AlGa5InAs7 [R3m], neutral vacancy on the As sublattice (VAs) (site 4 of 7), 42 atoms per supercell, pure elements as reference | DFT (PBEsol) (remark: doubtful: the cells may differ in a second way, such as a distortion that only some of them made, so their differences needn't come from the stated change) | defect formation energy: 3.0 eV
Ag2RuBr6 [R-3], sheet, 1 layer | rVV10 | work function: 6.2 eV
Zn2PdBa [R3m], (11-20)-oriented surface, d_slab = 6.6 Å | DFT (PBEsol) | work function: 3.0 eV
D022 Pt3V [I4/mmm], (100)-oriented surface, d_slab = 5.8 Å | vdW-DF-cx (remark: doubtful: it includes the strain energy of another functional's geometry) | specific surface energy: 2.9 J/m2
Pd8Te, (110) film, about 12 Å thick, with Cu for the outermost Pd | HISS | calculated E_g: 0.0 eV
ordered GaP0.25As0.75 [P-4m2], Si substitutional on P (SiP), sublattice concentration 1/4 | DFT-LDA (remark: doubtful: it includes the strain energy of another functional's geometry) | energy of substitution: 1.5 eV
Cu2SiSe3 [Imm2], (100)-oriented surface, d_slab = 11.7 Å | vdW-DF3-opt1 (remark: doubtful: it includes the strain energy of another functional's geometry) | specific surface energy: 0.4 J/m2
ordered In0.75Ga0.25As [P-4m2], neutral In-on-Ga antisite (InGa), periodic cell with 32 atoms | r2SCAN meta-GGA | mean outward NN displacement Δr around the defect: 0.133 Å | largest host-atom relaxation distance: 0.134 Å
La2Mg [Cmcm], (100)-oriented surface, d_slab = 3.8 Å | r2SCAN meta-GGA | mean nearest-neighbour (NN) spacing: 3.385 Å | separation of the film's two opposite outermost atomic planes: 1.933 Å | minimum distance between any two atoms: 3.367 Å
GaBaNaF6 [P312], neutral interstitial H (H_i), periodic cell with 27 atoms | DFT (PBEsol) | net μ_spin per cell: 1 μB
ZrSi2 [C2/c], Pt substitutional on Si (PtSi) (next to 4 Si and 4 Zr), sublattice concentration 1/20 | r²SCAN+SOC | DOS within ~0.4 eV of E_F: 0.258 states/eV per atom
RhIr6Mo [P-6m2], neutral interstitial B (B_i), periodic cell with 24 atoms | TM | DOS within ~0.4 eV of E_F: 0.980 states/eV per atom
AgPtZrMg [F-43m] | r2SCAN meta-GGA | cell parameter a: 6.601 Å | theoretical density: 9.662 g cm⁻³ | mean nearest-neighbour (NN) spacing: 2.858 Å | minimum distance between any two atoms: 2.858 Å
Cd2ZrScBi2 [P-4m2] | BEEF-vdW | DOS within ~0.4 eV of E_F: 0.652 states/eV per atom | ΔH_mix relative to CdScBi (P4/nmm) and CdZrBi (P4/nmm): 30.14 meV per atom
AuCu2Co2Hf3 [Ama2] | HSE06 hybrid DFT (remark: doubtful: it includes the strain energy of another functional's geometry) | ΔH_mix relative to Hf3Co2Au3 (P-62m) and Hf3Co2Cu3 (P-62m): -16.20 meV per atom
RhNi3Ta2 [Amm2] | DFT (PBEsol) | theoretical density: 13.23 g cm⁻³ | mean nearest-neighbour (NN) spacing: 2.582 Å | cell parameter a: 4.473 Å | lattice constant b: 4.487 Å | unit-cell edge length c: 8.015 Å | avg. distance from Rh to its 12 NNs: 2.720 Å